formula & case & method & distance from the Mg atom to its nearest neighbour, S (charge 0) [Å] & displacement of the Mg atom from the lattice site (charge 0) [Å] \\
\hline
galena (lead sulfide) & Mg on the Pb site & DD-RSH-CAM & 2.64 & 0.00 \\